Calculated properties

K2ZnGeO4 (Pca2_1) by r2SCAN meta-GGA → calculated density 3.84 g/cm³, decomposition energy ΔE_d (compound minus competing phases) -24 meV/atom, cohesive energy per atom 4.18 eV/atom
Pb11In6SnTe12I6 (Cm) by r2SCAN+rVV10 → calculated density 7.21 g/cm³, decomposition energy ΔE_d (compound minus competing phases) 64 meV/atom, cohesive energy per atom 3.00 eV/atom
LiNb8O16 (P-1) by r2SCANh → calculated density 5.90 g/cm³, decomposition energy ΔE_d (compound minus competing phases) 51 meV/atom
Y8Bi5Ge3Te24 (Cm) by r2SCAN+rVV10 → calculated density 6.25 g/cm³, decomposition energy ΔE_d (compound minus competing phases) 81 meV/atom, cohesive energy per atom 3.86 eV/atom, density of states at the Fermi level 0.37 per eV per atom
Zr20PbBiSb12N2 (P31m) by r2SCAN meta-GGA → calculated density 7.98 g/cm³, decomposition energy ΔE_d (compound minus competing phases) 92 meV/atom, cohesive energy per atom 5.24 eV/atom, density of states at the Fermi level 0.65 per eV per atom
TiNiCu (I4mm) by r2SCAN meta-GGA → calculated density 7.46 g/cm³, decomposition energy ΔE_d (compound minus competing phases) -23 meV/atom, cohesive energy per atom 4.72 eV/atom, density of states at the Fermi level 0.43 per eV per atom
Ti4N5 (P-1) by r2SCAN meta-GGA → calculated density 4.71 g/cm³, decomposition energy ΔE_d (compound minus competing phases) 32 meV/atom, cohesive energy per atom 6.48 eV/atom, density of states at the Fermi level 0.22 per eV per atom
CuInSiS4 (Cmcm) by r2SCAN+rVV10 → calculated density 4.05 g/cm³, decomposition energy ΔE_d (compound minus competing phases) 89 meV/atom, cohesive energy per atom 4.02 eV/atom
K4CaF6 (R-3c) by r2SCAN meta-GGA → calculated density 2.63 g/cm³, decomposition energy ΔE_d (compound minus competing phases) 29 meV/atom, cohesive energy per atom 4.24 eV/atom
NiV3O9 (P-1) by r2SCAN meta-GGA → calculated density 3.19 g/cm³, decomposition energy ΔE_d (compound minus competing phases) 48 meV/atom, cohesive energy per atom 5.58 eV/atom
Ba3H (P6322) by r2SCAN meta-GGA → calculated density 3.81 g/cm³, cohesive energy per atom 2.32 eV/atom, density of states at the Fermi level 0.38 per eV per atom
Mo4PoTe7 (P-3m1) by r2SCAN+rVV10 → calculated density 7.89 g/cm³, decomposition energy ΔE_d (compound minus competing phases) 12 meV/atom, cohesive energy per atom 3.90 eV/atom